Calculated properties

Ga1 In1 O3 (space group R32), under biaxial strain of -1.5% in the (10-10) plane; GGA-PBE; wavenumber of the lowest-lying optical phonon at the Brillouin zone centre (negative if imaginary): 125.5 1/cm; orientationally averaged electronic relative permittivity εr,∞: 4.868; n_avg (long-wavelength limit, mean over directions): 2.206
delta-tungsten mononitride, under biaxial strain of +3% in the (0001) plane; CHGNet 0.3.0 (machine-learned potential); wavenumber of the lowest-lying optical phonon at the Brillouin zone centre (negative if imaginary): 323.6 1/cm
Sr3Ga (space group Fm-3m); DFT-LDA; wavenumber of the lowest-lying optical phonon at the Brillouin zone centre (negative if imaginary): 53.73 1/cm
O4 Sn1 Zn3 (space group P4/mmm); MACE-MPA-0 (machine-learned potential); wavenumber of the lowest-lying optical phonon at the Brillouin zone centre (negative if imaginary): -271.0 1/cm